Calculated properties

| Crystal | Space group | Method | Remark | Formation energy [eV atom⁻¹] |
|---|---|---|---|---|
| rhombohedral Ge1 Pb3 S3 Se1 | R3m | PBEsol | - | -0.5 |
| AgCu6In | P-6m2 | optB86b-vdW | - | 0.0 |
| cubic B1 Nb1 O4 | F-43m | MS2 | - | -2.5 |
| tetragonal ordered Sc0.5In0.5N | P4/nmm | rSCAN | doubtful: it includes the strain energy of another functional's geometry | -1.1 |
| tetragonal Ge1 S1 Sc2 | I-42d | HSE06 | - | -1.0 |
| tetragonal Ge1 La1 P1 Ru2 | I4mm | PET-MAD-S 1.6 (machine-learned potential) | - | -1.0 |
| BaGeF4 | P4/mmm | PBEsol | - | -2.9 |
| orthorhombic ordered In0.25Ga0.75As0.5Sb0.5 | Amm2 | AM05 | doubtful: it includes the strain energy of another functional's geometry | -0.2 |
| orthorhombic Au1 La1 Si1 | Pmmm | HSE06 | doubtful: it includes the strain energy of another functional's geometry | -0.9 |
| orthorhombic ordered Mg0.5Cd0.25Zn0.25Te0.5Se0.5 | Pmm2 | r2SCAN | - | -0.9 |
| Ta2Ru3Al | Cmmm | HSE06 | - | -0.8 |
| tetragonal Al4 Cr3 Cu4 W1 | I4mm | r2SCAN | - | -0.1 |